{"compound": "Ba3SrPt8Ge2Sb6", "space_group": "Fmm2", "method": "SevenNet-l3i5 (machine-learned potential)", "remark": "doubtful: the cell and its end members may not have kept one structure", "enthalpy of mixing ΔH_mix from the P-4m2 end members Ba2Pt4GeSb3 and Sr2Pt4GeSb3 [meV per atom]": -1.751}